Si30C10O55H30 model of organosilicate glass (SiCOH) with a methyl-to-silicon ratio of 1:3, reaction Si-O + H2 → Si-H + H-O of one molecule with one Si-O bond, for one 1.63 Å Si–O bond chosen for its low-energy transition state, attacked Si coordinated by 4 O, leaving O by 2 Si, Si–O–Si angle 126° / r²SCAN on r²SCAN+rVV10 geometries (remark: barely checked against measurements; the glass is a bond-switching model; probably about 0.2 eV too low, to judge by coupled cluster on molecules) / transition-state energy relative to the gas-phase molecule and pristine glass: 2.25 eV / activation energy relative to the molecule's lowest-energy state next to the bond: 2.28 eV
bare ruthenium(0001), reaction Hf(OtBu)4 → C16H35HfO4* + H* (by C-H scission; Hf(OtBu)4 = tetrakis(tert-butoxo)hafnium) at a full inhibitor layer of ethanol (bound by EtOH → C2H5O* + ½ H2; 5.7 per nm²), less one molecule per cell,, 1.57 nm² periodic slab model / rev-vdW-DF2//r²SCAN+rVV10 (remark: not checked against measurements; an unconfirmed saddle; the inhibitors move aside, over an unknown barrier) / ΔE‡ relative to the separated reactants: 0.61 eV / activation energy E_a referenced to the adsorbed state: 1.36 eV / change in transition-state energy on inhibition, inhibited minus uninhibited, most favourable site on each surface: 2.15 eV
amorphous SiO2 with 4.1×10¹⁴ OH/cm², reaction O-H* + MoCl5 → O-MoCl4* + HCl at a full inhibitor layer of ethanol (bound by EtOH + OH* → C2H5O* + H2O; 3.4 per nm²), less one molecule per cell,, 1.45 nm² periodic slab model / optB88-vdW//r²SCAN+rVV10 (remark: not checked against measurements; from a constrained structure, not a true saddle; one patch of a glass that a learned potential made; the slab has a lower form) / ΔE‡ relative to the separated reactants: -0.46 eV / activation energy E_a referenced to the adsorbed state: 0.70 eV / change in transition-state energy on inhibition, inhibited minus uninhibited, most favourable site on each surface: 0.16 eV
clean TiN(100), reaction [C6H5N]H* + Mo(NMe2)4 → [C6H5N]Mo(NMe2)3* + HNMe2 (Mo(NMe2)4 = tetrakis(dimethylamido)molybdenum) at a full inhibitor layer of aniline (bound by aniline → C6H6N* + ½ H2; 4.5 per nm²), less one molecule per cell,, 1.78 nm² periodic slab model / rev-vdW-DF2//r²SCAN+rVV10 (remark: not checked against measurements) / ΔE‡ relative to the separated reactants: 1.61 eV / activation energy E_a referenced to the adsorbed state: 2.29 eV / ΔE_rxn (separated reactants → adsorbed products): 1.11 eV / reaction energy including product desorption, relative to the separated reactants: 0.74 eV
a-SiC:H (42 at.% H, Si40C44H60), reaction Si-Si + HF → Si-F + H-Si of one molecule with one Si-Si bond, typical-bond average, N = 3 / r²SCAN on r²SCAN+rVV10 geometries (remark: barely checked against measurements; the glass is a bond-switching model; probably about 0.2 eV too low, to judge by coupled cluster on molecules; many such bonds gave no path; at some sites the attacked bond doesn't fully break) / transition-state energy relative to the gas-phase molecule and pristine glass: 1.78 eV / activation energy relative to the molecule's lowest-energy state next to the bond: 2.07 eV
amorphous Al2O3 with 7.2×10¹⁴ OH/cm², reaction MoCl5 → MoCl4* + Cl* at a full inhibitor layer of aniline (bound by aniline + OH* → C6H6N* + H2O; 4.5 per nm²), 1.11 nm² periodic slab model / optB88-vdW//r²SCAN+rVV10 (remark: not checked against measurements; a structure isn't fully relaxed; from a constrained structure, not a true saddle; one patch of a glass that a learned potential made; the slab has a lower form) / ΔE‡ relative to the separated reactants: 3.19 eV / activation energy E_a referenced to the adsorbed state: 3.95 eV / change in transition-state energy on inhibition, inhibited minus uninhibited, most favourable site on each surface: 4.78 eV
Si30B8O72 model of borosilicate glass with four B for every 15 Si, reaction B-O + HF → B-F + H-O of one molecule with one B-O bond, for one 1.37 Å B–O bond chosen for a low-energy transition state, attacked B bonded to 3 O, leaving O bonded to 1 B and 1 Si with a bond angle of 124° / r²SCAN on r²SCAN+rVV10 geometries (remark: barely checked against measurements; the glass is a bond-switching model; probably about 0.2 eV too low, to judge by coupled cluster on molecules) / transition-state energy relative to the gas-phase molecule and pristine glass: 0.43 eV / activation energy relative to the molecule's lowest-energy state next to the bond: 0.88 eV
amorphous organosilicate dielectric (SiCOH) averaging 0.67 methyl groups per silicon atom (simulated as Si27C18O45H54), reaction Si-CH3 + H2 → Si-H + CH4 of one molecule with one Si-CH3 bond, site selected as typical, Si–C distance 1.84 Å, first shell of 3 O and 1 C for the attacked Si, 3 H and 1 Si for the leaving C, Si–C–neighbor angles 110°, 110°, 111° / rev-vdW-DF2 on r²SCAN+rVV10 geometries (remark: barely checked against measurements; the glass is a bond-switching model; other bonds change too; probably about 0.2 eV too low, to judge by coupled cluster on molecules) / transition-state energy relative to the gas-phase molecule and pristine glass: 2.92 eV / activation energy relative to the molecule's lowest-energy state next to the bond: 3.06 eV